{"formula": "MnNb2Ta2", "sg": "I4/mmm, #139", "case": "(001) slab, slab thickness = 8.1 Å", "xc": "r2SCAN+rVV10", "work function [eV]": 4.20}
{"formula": "W6Ag", "sg": "R-3", "case": "(10-10) surface, 10.3 Å film", "xc": "mTASK", "work function [eV]": 4.21}
{"formula": "Cu2PdHf2", "sg": "P4/mbm, #127", "case": "(100) slab, slab thickness = 10.2 Å", "xc": "vdW-DF-C09", "work function [eV]": 3.45}
{"formula": "Mn2La3N5", "sg": "Immm, #71", "case": "(010) slab, slab thickness = 7.5 Å", "xc": "r²SCAN", "remark": "not the ground state", "work function [eV]": 2.97}
{"formula": "IrRb4O4", "sg": "I4/m, #87", "case": "(100) slab, slab thickness = 4.1 Å", "xc": "PBEsol", "remark": "not the ground state", "work function [eV]": 1.51}
{"formula": "In3Cu2Au3Pd", "sg": "P-62m, #189", "case": "(10-10) slab, slab thickness = 19.8 Å", "xc": "vdW-DF3-opt1", "work function [eV]": 4.96}
{"formula": "ZnNi4", "sg": "I4/m, #87", "case": "(100) slab, slab thickness = 8.3 Å", "xc": "r²SCAN", "work function [eV]": 4.41}
{"formula": "ZrPdAs2", "sg": "P4/nmm, #129", "case": "(100) slab, slab thickness = 5.8 Å", "xc": "optB88-vdW", "work function [eV]": 4.72}
{"formula": "Au2In", "sg": "I4/mcm", "case": "(101) surface, 13.6 Å film", "xc": "GAM", "work function [eV]": 4.36}
{"formula": "NiSbTe", "sg": "P213, #198", "case": "(001) slab, slab thickness = 12.5 Å", "xc": "N12", "work function [eV]": 4.22}
{"formula": "Mo3Nb2", "sg": "R-3m, #166", "case": "(0001) slab, slab thickness = 9.2 Å", "xc": "PBEsol", "work function [eV]": 4.01}
{"formula": "Zn2Cu4Y", "sg": "I4/mmm, #139", "case": "(100) slab, slab thickness = 9.5 Å", "xc": "vdW-DF-cx", "work function [eV]": 3.98}
{"formula": "Sn2RhNiLa", "sg": "P4/nmm, #129", "case": "(100) slab, slab thickness = 6.6 Å", "xc": "PBEsol", "work function [eV]": 3.90}
{"formula": "Pd3Ca2", "sg": "Cmce, #64", "case": "(110) slab, slab thickness = 9.4 Å", "xc": "MS-PBEl", "work function [eV]": 3.42}
{"formula": "PdRhFe", "sg": "P4/nmm, #129", "case": "(110) slab, slab thickness = 7.6 Å", "xc": "HSE06", "remark": "doubtful", "work function [eV]": 4.58}
{"formula": "La2SrP", "sg": "R3m, #160", "case": "(11-20) slab, slab thickness = 8.1 Å", "xc": "r2SCAN+rVV10+SOC", "work function [eV]": 2.69}
{"formula": "Ga3V4Ta", "sg": "Immm, #71", "case": "(010) slab, slab thickness = 10.3 Å", "xc": "HISS", "work function [eV]": 4.83}
{"formula": "AgAuPdY", "sg": "I-4m2, #119", "case": "(100) slab, slab thickness = 6.2 Å", "xc": "HSE06", "work function [eV]": 3.74}
{"formula": "Mo2WGe4Si2", "sg": "Fmm2, #42", "case": "(100) slab, slab thickness = 9.2 Å", "xc": "HSE06", "work function [eV]": 4.26}
{"formula": "TiMnIrSn", "sg": "F-43m", "case": "(110) surface, 8.7 Å film", "xc": "PBEsol", "remark": "doubtful", "work function [eV]": 4.48}
{"formula": "Sc3Pt2Al", "sg": "Immm", "case": "(100) surface, 7.1 Å film", "xc": "r²SCAN", "work function [eV]": 3.47}
{"formula": "PdRhIr", "sg": "P-3m1, #164", "case": "(10-11) slab, slab thickness = 9.2 Å", "xc": "HSE06", "work function [eV]": 5.14}
{"formula": "RhLaMgGe2", "sg": "I-4m2, #119", "case": "(100) slab, slab thickness = 8.3 Å", "xc": "EV93", "work function [eV]": 2.91}
{"formula": "MoW2Ta", "case": "(010)-oriented film, thickness: approx. 11 Å, indexing: ordered cell, substitution: Nb for outermost Mo", "xc": "LDA", "work function [eV]": 4.93}